DFT results

At the DFT (PBEsol) level, CoTi3Si2 (Pnnm, orthorhombic) shows a density of states within about 0.4 eV of the Fermi level of 0.784 states/eV per atom, a shear modulus (Hill average) of 101.6 GPa, a Young's modulus (Hill average) of 253.1 GPa, a Poisson's ratio (Hill average) of 0.245, a longitudinal speed of sound in a polycrystal of 7.649 km/s and a transverse speed of sound in a polycrystal of 4.445 km/s.
At the BEEF-vdW level, a neutral Pd monovacancy (V_Pd) (next to 10 Au and 2 Pd) in Au7Pd3 (C2/m, monoclinic) (30-atom cell) shows a density of states within about 0.4 eV of the Fermi level of 0.359 states/eV per atom.
At the HSE06 hybrid DFT level, a neutral Sn interstitial (Sn_i) in SnInAu (Cm, monoclinic) (36-atom cell) shows a density of states within about 0.4 eV of the Fermi level of 0.303 states/eV per atom.
According to DFT (PBEsol), a neutral Ge-on-Ti antisite (next to 4 Ge and 1 Si) in Ti2V2GeSi (P4mm) (24-atom cell) has a density of states within about 0.4 eV of the Fermi level of 0.651 states/eV per atom.
According to r2SCAN meta-GGA, AlInZrHf (P4mm, tetragonal) has a density of states within about 0.4 eV of the Fermi level of 0.624 states/eV per atom.
At the vdW-DF3-opt2 level, neutral interstitial H (H_i) in AlCu3 (P63/mmc, hexagonal) (24-atom cell) shows a density of states within about 0.4 eV of the Fermi level of 0.288 states/eV per atom.
According to r2SCAN meta-GGA, a N atom occupying an O lattice site (N_O) in InCu6O8 (I4/mmm, tetragonal) (1 in 16) has a density of states within about 0.4 eV of the Fermi level of 0.430 states/eV per atom.
At the DFT (PBEsol) level, a neutral Al monovacancy (V_Al) (10-fold site) in Al4CuIr2 (R-3m, rhombohedral) (49-atom cell) shows a density of states within about 0.4 eV of the Fermi level of 0.255 states/eV per atom.
At the WC level, As substituting for Sb (site 1 of 4) in In3Ga2PSb4 (Imm2) (1 in 12) shows a density of states within about 0.4 eV of the Fermi level of 0.062 states/eV per atom.
According to HSE06+D3(BJ), a neutral Sn monovacancy (V_Sn) (site 2 of 4) in Sn4S5Te3 (Pm, monoclinic) (24-atom cell) has a density of states within about 0.4 eV of the Fermi level of 0.083 states/eV per atom.
At the rev-vdW-DF2 level, MoRu4Ni3 (Pmm2) shows a density of states within about 0.4 eV of the Fermi level of 1.173 states/eV per atom.
According to HSE06 hybrid DFT, Ge3Si3C2 (Pm, monoclinic) has a density of states within about 0.4 eV of the Fermi level of 0.089 states/eV per atom.
At the r2SCAN meta-GGA level, a Hg atom occupying an In lattice site (Hg_In) in In2AuPt2La3Mg (Amm2, orthorhombic) (1 in 8) shows a density of states within about 0.4 eV of the Fermi level of 0.611 states/eV per atom.
According to DFT-LDA, a Zn atom occupying an Au lattice site (Zn_Au) (6-fold site) in Au4PdY (R3m, rhombohedral) (1 in 16) has a density of states within about 0.4 eV of the Fermi level of 0.417 states/eV per atom.
According to HSE06 hybrid DFT, a Pb atom occupying a Sb lattice site (Pb_Sb) in Au3Sb2 (R-3m, rhombohedral) (1 in 14) has a density of states within about 0.4 eV of the Fermi level of 0.371 states/eV per atom.
According to HSE12s, a neutral Pt vacancy in NbPtCu (P-6m2) (36-atom cell) has a density of states within about 0.4 eV of the Fermi level of 0.442 states/eV per atom.
At the r2SCAN meta-GGA level, Se substituting for S (3-fold site) in Bi5S8 (F-43m) (1 in 16) (remark: doubtful: the cell's symmetry or starting geometry may have kept it from a lower structure) shows a density of states within about 0.4 eV of the Fermi level of 0.304 states/eV per atom.
According to r2SCAN meta-GGA, LaRh4In6 (I-42m) has a density of states within about 0.4 eV of the Fermi level of 0.543 states/eV per atom.
At the DFT (PBEsol) level, a Pt atom occupying a Ru lattice site (Pt_Ru) in Al3Ru4Ti (I4/mmm, tetragonal) (1 in 16) shows a density of states within about 0.4 eV of the Fermi level of 0.623 states/eV per atom.
According to DFT (PBEsol), Nb3TaCo4Si4 (Pmm2) has a density of states within about 0.4 eV of the Fermi level of 0.869 states/eV per atom, a spin polarisation near the Fermi level of -6.52 % and a largest spin moment on one atom of 0.489 μB.
According to DFT (PBEsol), a Zr atom occupying a Ti lattice site (Zr_Ti) (site 3 of 4) in Ti4HfC2N3 (R3m, rhombohedral) (1 in 16) has a density of states within about 0.4 eV of the Fermi level of 0.325 states/eV per atom.
According to DFT (PBEsol), GaAl (Amm2, orthorhombic) has a density of states within about 0.4 eV of the Fermi level of 0.379 states/eV per atom.
At the r2SCAN meta-GGA level, a neutral As monovacancy (V_As) in La6As2P3S (C2/m, monoclinic) (36-atom cell) shows a density of states within about 0.4 eV of the Fermi level of 0.346 states/eV per atom.
According to BLYP, In2Ag2Au7 (C2/m, monoclinic) has a density of states within about 0.4 eV of the Fermi level of 0.283 states/eV per atom.